Within r²SCAN on HSE06 geometries, the niobium–oxygen complex (Nb_Hf–Oᵢ) in monoclinic HfO₂ in P2₁/c, monoclinic (charge -2, spin 1/2, about C1 symmetry, nucleus: Hf with 8 O at 2.07 to 2.53 Å, 3.37 Å from the atom with the most spin) is found to have a net unpaired spin inside the atomic Voronoi polyhedron of 0.005 electrons.